{"compound": "amorphous SiO2 surface with an OH density of 4.1 nm⁻²", "system": "reaction O-H* + RuO4 → O-RuO3(OH)* at a full inhibitor layer of trimethoxy(propyl)silane (bound by Si(nPr)(OMe)3 + H* → SiC5H13O2* + CH4O; 2.8 per nm²), 1.45 nm² cell, gas at 10 Pa", "method": "transition-state theory on r²SCAN+rVV10", "remark": "not checked against measurements; an unconfirmed saddle; one patch of a glass that a learned potential made; the product can fall back, so it assumes a further step that takes 1 s; the slab has a lower form; with estimated vibrations", "lg(r_net / s⁻¹) per site, competing pathways excluded, T = 150 °C": -27.7, "lg(r_net / s⁻¹) per site, competing pathways excluded, T = 250 °C": -24.7, "lg(r_net / s⁻¹) per site, competing pathways excluded, T = 350 °C": -22.7}
{"compound": "amorphous Si3N4 surface with 4.3 NH2 nm⁻² and 4.3 NH nm⁻²", "system": "reaction N-H* + RuCp2 → N-Ru(C5H5)* + CpH (RuCp2 = bis(cyclopentadienyl)ruthenium), 1.16 nm² cell, gas at 10 Pa", "method": "transition-state theory on rev-vdW-DF2//r²SCAN+rVV10", "remark": "this method missed its lab check on sticking probabilities; its edge-sharing tetrahedra may be unusually reactive; one patch of a glass that a learned potential made; the slab has a lower form", "lg(r_net / s⁻¹) per site, competing pathways excluded, T = 150 °C": -20.6, "lg(r_net / s⁻¹) per site, competing pathways excluded, T = 250 °C": -16.8, "lg(r_net / s⁻¹) per site, competing pathways excluded, T = 350 °C": -14.1, "lg(r_net / s⁻¹) per site, competing pathways excluded, T = 450 °C": -12.2}
{"compound": "clean Ru(0001)", "system": "reaction Ru(cymene)(chd) → Ru(cymene)* + chd* (Ru(cymene)(chd) = (1,3-cyclohexadiene)(p-cymene)ruthenium) at a full inhibitor layer of aniline (bound by aniline → C6H6N* + ½ H2; 1.9 per nm²), 1.57 nm² cell, gas at 10 Pa", "method": "transition-state theory on optB88-vdW//r²SCAN+rVV10", "remark": "not checked against measurements; a spectator ligand has slipped on or left its metal; from a constrained structure, not a true saddle; its electronic state is in doubt; the product can fall back, so it assumes a further step that takes 1 s; with estimated vibrations", "lg(r_net / s⁻¹) per site, competing pathways excluded, T = 150 °C": -17.5, "lg(r_net / s⁻¹) per site, competing pathways excluded, T = 250 °C": -16.9, "lg(r_net / s⁻¹) per site, competing pathways excluded, T = 350 °C": -16.6}
{"compound": "amorphous HfO2 surface with an OH density of 6.7 nm⁻²", "system": "reaction O-[C8H11O2Si]* + Hf(NMe2)4 → O-Hf(NMe2)3* + [C8H11O2Si]NMe2* (Hf(NMe2)4 = tetrakis(dimethylamido)hafnium) at a full inhibitor layer of trimethoxy(phenyl)silane (bound by SiPh(OMe)3 + H* → SiC8H11O2* + CH4O; 2.5 per nm²), less one molecule per cell,, 1.19 nm² cell, gas at 10 Pa", "method": "transition-state theory on rev-vdW-DF2//r²SCAN+rVV10", "remark": "not checked against measurements; an unconfirmed saddle; one patch of a glass that a learned potential made; the product can fall back, so it assumes a further step that takes 1 s; the reference layer relaxed to a lower form; with estimated vibrations", "lg(r_net / s⁻¹) per site, competing pathways excluded, T = 150 °C": -27.6, "lg(r_net / s⁻¹) per site, competing pathways excluded, T = 250 °C": -26.3, "lg(r_net / s⁻¹) per site, competing pathways excluded, T = 350 °C": -25.4}
{"compound": "clean W(110)", "system": "reaction [C6H4N3]H* + HfCp(NMe2)3 → [C6H4N3]Hf(C5H5)(NMe2)2* + HNMe2 (HfCp(NMe2)3 = (cyclopentadienyl)tris(dimethylamido)hafnium) at a full inhibitor layer of benzotriazole (bound by benzotriazole → C6H5N3*; 2.0 per nm²), 1.48 nm² cell, gas at 10 Pa", "method": "transition-state theory on rev-vdW-DF2//r²SCAN+rVV10", "remark": "not checked against measurements; a spectator ligand has slipped on or left its metal; from a constrained structure, not a true saddle; with estimated vibrations", "lg(r_net / s⁻¹) per site, competing pathways excluded, T = 150 °C": -8.6, "lg(r_net / s⁻¹) per site, competing pathways excluded, T = 250 °C": -8.3, "lg(r_net / s⁻¹) per site, competing pathways excluded, T = 350 °C": -8.1}